LaAlO₃ (amorphous), reaction Al-O + CH3OH → Al-OCH3 + H-O of one molecule with one Al-O bond, at a representative 1.75 Å Al–O bond, attacked Al coordinated by 4 O, leaving O by 2 Al and 2 La at 85°, 121° and 126° to the bond by PBE0-D3(BJ) on r²SCAN+rVV10 geometries (remark: a learned potential made the glass; the attacked bond doesn't fully break) => calculated Γ-point electronic gap of the cell in the reaction's final state 5.94 eV
amorphous HfSiO4, reaction Hf-O + CH3OH → Hf-OCH3 + H-O of one molecule with one Hf-O bond, at one 2.19 Å bond picked as typical, with the attacked Hf bonded to 7 O, and the leaving O to 1 Si and 2 Hf at angles of 87° and 136° to the bond by PBE0-D3(BJ) on r²SCAN+rVV10 geometries (remark: a learned potential made the glass) => calculated Γ-point band gap of the cell before the molecule is introduced 6.72 eV, calculated E_g(Γ) of the cell in the reactant complex 6.81 eV
As₂Se₃ (amorphous), reaction Se-Se + HF → Se-F + H-Se of one molecule with one Se-Se bond, at one 2.35 Å bond picked for a low transition state, for a low product and as typical, with the attacked Se bonded to 1 Se and 1 As, and the leaving Se to 1 Se and 1 As at an angle of 101° to the bond by PBE0-D3(BJ) on r²SCAN+rVV10 geometries (remark: a learned potential made the glass; the attacked bond doesn't fully break) => calculated Γ-point electronic gap of the cell in the reaction's final state 2.41 eV
Nb₂O₅ (amorphous), reaction Nb-O + HCl → Nb-Cl + H-O of one molecule with one Nb-O bond, one bond selected for low E_TS, r = 1.79 Å, CN(attacked Nb) = 6 O, CN(leaving O) = 2 Nb, θ(Nb–O–Nb) = 144° by PBE0-D3(BJ) on r²SCAN+rVV10 geometries (remark: a learned potential made the glass) => calculated Γ-point band gap of the cell before the molecule is introduced 5.09 eV
Sc₂O₃ (amorphous), reaction Sc-O + HF → Sc-F + H-O of one molecule with one Sc-O bond, for one 2.06 Å bond chosen for a low-energy transition state, attacked Sc bonded to 6 O, leaving O bonded to 4 Sc at 98°, 103° and 145° to that bond by r²SCAN+rVV10 (remark: a learned potential made the glass) => calculated Γ-point band gap of the cell before the molecule is introduced 3.95 eV
InGaZnO₄ (amorphous), reaction In-O + H2 → In-H + H-O of one molecule with one In-O bond, representative site with a 2.18 Å In–O bond, target In bound to 5 O, leaving O bound to 1 Ga, 1 Zn and 1 In inclined at 114° and 126° to the bond by PBE0-D3(BJ) on r²SCAN+rVV10 geometries (remark: a learned potential made the glass) => calculated Γ-point band gap of the cell before the molecule is introduced 3.24 eV, calculated E_g(Γ) of the cell in the reactant complex 3.36 eV
Hf₂Si₂O₅N₂ (amorphous), reaction Hf-N + H2 → Hf-H + H-N of one molecule with one Hf-N bond, one representative site, d(Hf–N) = 2.46 Å, attacked Hf bound to 5 O + 3 N, leaving N to 1 Si + 3 Hf, ∠Hf–N–X = 94°, 94°, 127° by r²SCAN+rVV10 (remark: a learned potential made the glass; a higher saddle may lie on the way) => calculated supercell bandgap at the Γ point in the transition state 3.39 eV
densified amorphous SiO2, reaction Si-O + HCl → Si-Cl + H-O of one molecule with one Si-O bond, at one 1.62 Å bond picked as typical, with the attacked Si bonded to 4 O, and the leaving O to 2 Si at an angle of 137° to the bond by PBE0-D3(BJ) on r²SCAN+rVV10 geometries (remark: the glass is a bond-switching model) => calculated Γ-point band gap of the cell before the molecule is introduced 8.19 eV, calculated E_g(Γ) of the cell in the reactant complex 7.39 eV, calculated Γ-point electronic gap of the cell in the reaction's final state 7.58 eV
amorphous SiO₂ (OH/Si = 1/6, modeled as Si₃₆O₇₅H₆), reaction Si-OH + H2S → Si-SH + H2O of one molecule with one Si-OH bond, attack at Si in 4-fold O coordination, leaving O attached to 1 H and 1 Si with a bond angle of 125°, at one 1.61 Å bond selected for a low-energy TS by PBE0-D3(BJ) on r²SCAN+rVV10 geometries (remark: the glass is a bond-switching model; the highest of 2 saddles) => calculated supercell bandgap at the Γ point in the transition state 5.81 eV
HfAl₂O₅ (amorphous), reaction Hf-O + H2 → Hf-H + H-O of one molecule with one Hf-O bond, for one 2.11 Å bond chosen as representative, with 8 O around the Hf under attack and 2 Al plus 1 Hf around the leaving O, at 106° and 113° to the bond by r²SCAN+rVV10 (remark: a learned potential made the glass; the attacked bond doesn't fully break) => calculated supercell bandgap at the Γ point in the transition state 4.27 eV, calculated Γ-point electronic gap of the cell in the reaction's final state 4.02 eV
amorphous Y2O3, reaction Y-O + H2 → Y-H + H-O of one molecule with one Y-O bond, at one 2.49 Å bond picked as typical, with the attacked Y bonded to 5 O, and the leaving O to 4 Y at angles of 102°, 114° and 115° to the bond by PBE0-D3(BJ) on r²SCAN+rVV10 geometries (remark: a learned potential made the glass; the molecule falls apart with no barrier) => calculated Γ-point electronic gap of the cell in the reaction's final state 5.95 eV
P-doped amorphous SiO2 (PSG) with eight Si atoms for every P atom (simulation cell Si₃₂P₄O₇₄), reaction Si-O + CH3OH → Si-OCH3 + H-O of one molecule with one Si-O bond, for one representative 1.61 Å Si–O bond, attacked Si coordinated by 4 O, leaving O by 2 Si, Si–O–Si angle 132° by r²SCAN+rVV10 (remark: the glass is a bond-switching model) => calculated Γ-point band gap of the cell before the molecule is introduced 5.77 eV, calculated E_g(Γ) of the cell in the reactant complex 5.00 eV, calculated supercell bandgap at the Γ point in the transition state 5.49 eV, calculated Γ-point electronic gap of the cell in the reaction's final state 5.68 eV
Na₂Si₂O₅ (amorphous), reaction Na-O + HF → Na-F + H-O of one molecule with one Na-O bond, at one typical 2.23 Å bond of the attacked NaO5 unit, leaving-group O attached to 1 Si and 3 Na, its other bonds at 97°, 97° and 134° to this one by PBE0-D3(BJ) on r²SCAN+rVV10 geometries (remark: a learned potential made the glass; the molecule falls apart with no barrier; the attacked bond doesn't fully break) => calculated Γ-point electronic gap of the cell in the reaction's final state 6.19 eV
amorphous SrTiO3, reaction Ti-O + HCl → Ti-Cl + H-O of one molecule with one Ti-O bond, at one 1.8 Å bond picked for a low transition state, with the attacked Ti bonded to 5 O, and the leaving O to 2 Ti and 1 Sr at angles of 95° and 143° to the bond by PBE0-D3(BJ) on r²SCAN+rVV10 geometries (remark: a learned potential made the glass; the molecule falls apart with no barrier; the attacked bond doesn't fully break) => calculated Γ-point electronic gap of the cell in the reaction's final state 5.52 eV
Zn₂SiO₄ (amorphous), reaction Si-O + NH3 → Si-NH2 + H-O of one molecule with one Si-O bond, for cleavage of one typical Si–O bond of length 1.61 Å, Si center bound to 4 O, departing O bound to 1 Si and 2 Zn, angles at O of 108° and 143° to the bond by PBE0-D3(BJ) on r²SCAN+rVV10 geometries (remark: a learned potential made the glass; the attacked bond doesn't fully break) => calculated supercell bandgap at the Γ point in the transition state 4.54 eV, calculated Γ-point electronic gap of the cell in the reaction's final state 4.77 eV
amorphous Ta2O5, reaction Ta-O + H2S → Ta-SH + H-O of one molecule with one Ta-O bond, at one 1.9 Å bond picked as typical, with the attacked Ta bonded to 6 O, and the leaving O to 2 Ta at an angle of 141° to the bond by PBE0-D3(BJ) on r²SCAN+rVV10 geometries (remark: a learned potential made the glass) => calculated Γ-point band gap of the cell before the molecule is introduced 5.52 eV, calculated E_g(Γ) of the cell in the reactant complex 5.26 eV
hydrogenated amorphous silicon carbide (SiC:H) with 42% H (modelled as Si40C44H60), reaction Si-C + HCl → Si-Cl + H-C of one molecule with one Si-C bond, at one 1.9 Å bond picked for a low transition state, with the attacked Si bonded to 4 C, and the leaving C to 4 Si at angles of 84°, 104° and 136° to the bond by r²SCAN+rVV10 (remark: the glass is a bond-switching model) => calculated Γ-point band gap of the cell before the molecule is introduced 3.16 eV, calculated E_g(Γ) of the cell in the reactant complex 3.17 eV, calculated Γ-point electronic gap of the cell in the reaction's final state 3.17 eV
GeS₂ (amorphous), reaction S-S + NH3 → S-NH2 + H-S of one molecule with one S-S bond, at one 2.06 Å bond picked as typical, with the attacked S bonded to 2 S, and the leaving S to 1 S and 1 Ge at an angle of 96° to the bond by r²SCAN+rVV10 (remark: a learned potential made the glass) => calculated Γ-point band gap of the cell before the molecule is introduced 1.96 eV, calculated E_g(Γ) of the cell in the reactant complex 1.84 eV, calculated supercell bandgap at the Γ point in the transition state 1.93 eV, calculated Γ-point electronic gap of the cell in the reaction's final state 1.94 eV
CaMgSi₂O₆ (amorphous), reaction Ca-O + HF → Ca-F + H-O of one molecule with one Ca-O bond, at one typical 2.26 Å bond of the attacked CaO6 unit, leaving-group O attached to 1 Si and 3 Ca, its other bonds at 90°, 117° and 127° to this one by r²SCAN+rVV10 (remark: a learned potential made the glass) => calculated Γ-point band gap of the cell before the molecule is introduced 4.63 eV
amorphous SiO_x (x = 1.5) in a supercell of composition Si₄₄O₆₆, reaction Si-Si + H2 → Si-H + H-Si of one molecule with one Si-Si bond, single site chosen for a low-energy TS: bond length 2.36 Å, Si under attack bound to 2 O and 2 Si, departing Si bound to 2 O and 2 Si with angles of 97°, 115° and 117° to that bond by PBE0-D3(BJ) on r²SCAN+rVV10 geometries (remark: the glass is a bond-switching model) => calculated Γ-point band gap of the cell before the molecule is introduced 4.58 eV, calculated E_g(Γ) of the cell in the reactant complex 4.67 eV, calculated Γ-point electronic gap of the cell in the reaction's final state 4.96 eV
amorphous Si4O5N2, reaction Si-N + H2 → Si-H + H-N of one molecule with one Si-N bond, at one 1.8 Å bond picked for a low transition state, with the attacked Si bonded to 3 N and 1 O, and the leaving N to 3 Si at angles of 88° and 129° to the bond by PBE0-D3(BJ) on r²SCAN+rVV10 geometries (remark: a learned potential made the glass) => calculated Γ-point band gap of the cell before the molecule is introduced 5.80 eV, calculated E_g(Γ) of the cell in the reactant complex 5.85 eV, calculated supercell bandgap at the Γ point in the transition state 5.96 eV, calculated Γ-point electronic gap of the cell in the reaction's final state 5.96 eV
La₂Si₂O₇ (amorphous), reaction Si-O + H2S → Si-SH + H-O of one molecule with one Si-O bond, at one 1.65 Å bond of the attacked SiO4 unit, selected for low transition-state energy, the leaving O bound to 1 Si and 2 La at 96° and 108° from the bond by PBE0-D3(BJ) on r²SCAN+rVV10 geometries (remark: a learned potential made the glass; the molecule falls apart with no barrier; the attacked bond doesn't fully break) => calculated Γ-point electronic gap of the cell in the reaction's final state 5.91 eV
amorphous Al3O3N, reaction Al-N + NH3 → Al-NH2 + H-N of one molecule with one Al-N bond, at one 1.91 Å bond picked as typical, with the attacked Al bonded to 1 O and 3 N, and the leaving N to 4 Al at angles of 87°, 113° and 114° to the bond by PBE0-D3(BJ) on r²SCAN+rVV10 geometries (remark: a learned potential made the glass) => calculated Γ-point band gap of the cell before the molecule is introduced 5.47 eV, calculated E_g(Γ) of the cell in the reactant complex 5.37 eV
hydrogenated amorphous silicon, with 10% H (modelled as H12Si108), reaction Si-Si + H2S → Si-SH + H-Si of one molecule with one Si-Si bond, at one 2.39 Å bond picked for a low transition state, with the attacked Si bonded to 4 Si, and the leaving Si to 4 Si at angles of 94°, 120° and 124° to the bond by PBE0-D3(BJ) on r²SCAN+rVV10 geometries (remark: a learned potential made the glass) => calculated Γ-point band gap of the cell before the molecule is introduced 2.33 eV, calculated E_g(Γ) of the cell in the reactant complex 2.23 eV, calculated supercell bandgap at the Γ point in the transition state 2.21 eV, calculated Γ-point electronic gap of the cell in the reaction's final state 2.27 eV